{"formula": "PtNi2Si4", "sg": "R-3m, no. 166", "case": "(11-20) slab, 3.7 Å thick film", "xc": "PBEsol+DMFT", "max. long-lived d moment (PM state) [μ_B]": 0.046, "largest unscreened (instantaneous) d-shell local moment [μ_B]": 0.961, "quasiparticle mass enhancement": 1.079}
{"formula": "V2CuAu3", "sg": "Pm, no. 6", "xc": "PET-OMat-S (machine-learned potential)", "E_form [eV per atom]": 0.03}
{"formula": "Ga8TeSe5S2", "sg": "P1, no. 1", "case": "neutral missing Ga atom (v_Ga) (site 3 of 8), 32-atom simulation cell", "xc": "N12", "remark": "doubtful: the moment doesn't fit the electron count, so bands are partly filled on this k-mesh", "net μ_spin per cell [μ_B]": 0.778, "max. atomic spin moment ms [μ_B]": 0.164}
{"formula": "Cs2BaSn2Te4", "sg": "C2/m, no. 12", "case": "neutral Sn-on-Te antisite (Sn_Te) (7-fold site), 27 atoms per supercell, pure elements as reference", "xc": "DFT-r2SCAN", "E_f [eV]": 2.85}
{"formula": "SnGeSSe3", "sg": "Cm, no. 8", "case": "sheet, 2-layer-thick film", "xc": "r2SCAN+rVV10", "remark": "doubtful", "VBM depth below vacuum [eV]": 5.96}
{"formula": "TlCr3Se5", "sg": "P-1, no. 2", "case": "Mn substituting for Cr (Mn_Cr) (site 3 of 4), substitution level 1/12", "xc": "HSE12s", "density of electronic states g(E) within roughly 0.4 eV on either side of the Fermi level [states/eV per atom]": 0.145, "near-EF spin polarization [%]": 78.63, "net μ_spin per cell [μ_B]": 37, "max. atomic spin moment ms [μ_B]": 4.562}
{"formula": "Nb2Cr3Co", "sg": "R-3m, no. 166", "case": "Fe substituting for Co (Fe_Co), substitution level 1/4", "xc": "GAM", "remark": "doubtful: the cells may be in different spin or electronic states, so their differences needn't come from the stated change", "density of electronic states g(E) within roughly 0.4 eV on either side of the Fermi level [states/eV per atom]": 1.024, "net μ_spin per cell [μ_B]": 12.98}
{"formula": "rutile-type RuO2", "case": "neutral missing O atom (v_O), 24-atom simulation cell", "xc": "DFT-PBEsol", "mean radial shift ⟨Δr⟩ of the defect's first neighbours (negative if inward) [Å]": -0.013, "maximum change in position of a host atom [Å]": 0.039}